Simulation summary

[r2SCAN on HSE06 geometries] anatase TiO2 [I41/amd], Al on Ti's site next to Y on Ti's site, charge -1, spin 1/2, about Cs symmetry, nucleus: Ti with 6 O at 1.83 to 2.16 Å, 2.16 Å from the atom with the most spin (remark: this charge is never the stable one): C_Q(⁴⁷Ti) = 32.7 MHz, local spin population from Voronoi analysis = -0.020 electrons
[r2SCAN on HSE06 geometries] 4H-silicon carbide, complex formed by a substitutional N impurity at the C site and a substitutional Ti impurity at the Si site, 4H polytype, charge 0, spin 1/2, on the hexagonal site of C and the quasi-cubic site of Si, about Cs symmetry, nucleus: Ti with 3 C at 2.01 to 2.13 Å and 1 N at 2.11 Å, part of the defect and with the most spin (remark: not checked against measurements): C_Q(⁴⁷Ti) = -25.7 MHz
[HSE06] beta-gallium oxide [C2/m], complex formed by a substitutional Al impurity at the Ga site and a substitutional Ti impurity at the Ga site, charge 0, spin 1/2, on the Ga site with 6 O at a mean 2.00 Å and the Ga site with 6 O at a mean 2.00 Å, about C1 symmetry, nucleus: Ti with 6 O at 1.96 to 2.15 Å, part of the defect and with the most spin (remark: not checked against measurements): C_Q(⁴⁷Ti) = 35.8 MHz, EFG asymmetry parameter η = 0.36